Calculated properties

Formula, Symmetry, System, Functional, "(PF/τ)_max (300 K, abs(S) ≥ 100 μV/K) [×10¹⁰ W/(m K² s)]", "(PF/τ)_max (600 K, abs(S) ≥ 100 μV/K) [×10¹⁰ W/(m K² s)]"
monoclinic ordered Sb2Te1.5Se1.5, #8, electron transport, HSE06 + SOC, 0.97, 7.7